First-principles data

When the point defect Cᵢ (q = 0) in Zr₂MnPt₉ (P4/mmm) (relative to the pure elements, supercell of 24 atoms) is calculated with r2SCAN, the defect formation enthalpy ΔHf is 2.89 eV.

We ran PBEsol on P substituting for S (site 3 of 5) in a sheet of Mo3S5Te (1 in 15) (remark: doubtful) and found that its valence band maximum below the vacuum level is 5.27 eV.

When an atomically thin sheet of In₈TeS₂Se₅ (Pm) (1-layer slab) is calculated with HISS, the calculated Eg (direct) is 2.625 eV.

We ran PET-OMAD-S (machine-learned potential) on the Ta₂PdAl₃ (101̄0) surface (P6₃/mmc) (4.5 Å thick layer) and found that its surface energy per unit area is 2.19 J m⁻².

When the point defect V(Ga) (q = 0) (next to 8 Ga, 2 Hf and 2 Sc) in ScHfGa₆ (P4/mmm) (32-atom supercell) is calculated with SOGGA (remark: doubtful), the electronic DOS in a window of about ±0.4 eV centered on the Fermi energy is 0.332 states/eV per atom.

As measured, bulk Gd2O3 (Ia-3) has a band gap of 5.3 eV (approximate). We ran HSE06 on the hexagonal gadolinium sesquioxide (112̄0) surface (P3̄m1) (7.4 Å thick layer) and found that its calculated band gap is 3.68 eV.

We ran r2SCAN on the Sc₃RhAu₂ (101) surface (P4/mmm) (9.4 Å thick layer) and found that its surface energy per unit area is 1.56 J m⁻².

When In2Al2GaP3S3 (Pmm2) is calculated with r2SCAN, the hole effective mass mh* harmonically averaged over directions is 1.075 m_e, the GH is 27.00 GPa, the Hill-averaged Young's modulus is 68.92 GPa, the enthalpy of mixing ΔH_mix from the Pmm2 end members In₂Ga₃P₃S₃ and In₂Al₃P₃S₃ is -8.484 meV atom⁻¹, the VRH Poisson's ratio is 0.276 and the polycrystalline longitudinal sound velocity is 4.973 km s⁻¹.